We ran DFT-r2SCAN on S substituting for Cu at the coincidence interface of Al-terminated θ-CuAl2(001) with TiN(001) (optimal segregation site, A = 0.72 nm² per solute, coincidence lattice of 1:4 surface meshes, azimuthal rotation 0°, TiN strained by 0.3% and 0.3%) (remark: an idealized interface, with no sites tried inside the TiN) and found that its shortest S-Al distance from the solute is 2.32 Å, its shortest S-Ti distance from the solute is 2.70 Å, its shortest S-N distance from the solute is 2.92 Å, its shortest S-Cu distance from the solute is 3.01 Å, its Bader charge of the S solute is -1.72 e and its Voronoi volume of the S solute is 16.7 Å³.